First-principles data

When an O atom (bonded to 3 Zr at 2.10 to 2.17 Å; 3.0 Å into the amorphous ZrO2 from the electrode's outer plane) in a stack of amorphous ZrO2 between Pt(111) electrodes is calculated with PBEsol ΔSCF on r2SCAN geometries (remark: atoms' shifts narrowly missed their lab check; one small model of the interface; the oxide's binding energies are probably too high), the O 1s CEBE (zero at EF, scale calibrated to one measured line) is 529.60 eV.
When a surface O atom (bonded to 4 La; 0.7 Å below the adsorbate-free surface's top heavy atom) beside intact adsorbed aniline on La2O3(0001) (hexagonal phase, clean surface) (coverage 0.83 × 10¹⁴ cm⁻²) is calculated with PBEsol ΔSCF on r2SCAN+rVV10 geometries (remark: its lab check passed, but had no case like this; a little less sure, as it converged slowly), the O 1s core-level binding energy (CLBE, from the surface's pre-adsorption vacuum level, aligned to one measured peak) is 533.25 eV.
We ran r2SCAN ΔSCF on r2SCAN+rVV10 geometries on a surface O atom (bonded to H and Si, and to Ga of the adsorbate; donating an H bond to O; level with the adsorbate-free surface's top heavy atom) beside intact adsorbed Ga2Cl6 on (101)-oriented α-cristobalite SiO2 with a single-silanol surface concentration of 4.9 × 10¹⁴ cm⁻² (coverage 0.61 × 10¹⁴ cm⁻²) (remark: its lab check passed, but had no case like this; partly dissociated, with a bond stretched by over 18%) and found that its O 1s core-level binding energy (CLBE, from the surface's pre-adsorption vacuum level, aligned to one measured peak) is 540.01 eV, its O 1s CLS relative to the substrate component is 2.04 eV, its initial-state component of the O 1s binding energy shift with respect to the substrate line is 2.06 eV and its final-state contribution to the O 1s core-level shift relative to the substrate peak is -0.02 eV.
When a surface O atom (bonded to H and Zn, and to In of the adsorbate; 0.6 Å above the adsorbate-free surface's top heavy atom) beside the adsorbed product of the step O-In(NMe2)2* + H2O → O-In(NMe2)(OH)* + HNMe2 (earlier: In(NMe2)3 monomer binds at O-H and loses NMe2 as HNMe2) on hydroxylated w-ZnO(0001) with a bridging OH coverage of 5.6 nm⁻² (coverage 0.92 × 10¹⁴ cm⁻²) is calculated with r2SCAN ΔSCF on r2SCAN+rVV10 geometries (remark: its lab check passed, but had no case like this; the slab has an unscreened polarization field; the slab's own field lowers the top's lines by roughly 0.2 eV against the substrate's; the product may have lower forms), the O 1s core-level binding energy (CLBE, from the surface's pre-adsorption vacuum level, aligned to one measured peak) is 534.91 eV, the O 1s CLS relative to the substrate component is 1.63 eV and the initial-state component of the O 1s binding energy shift with respect to the substrate line is 0.42 eV.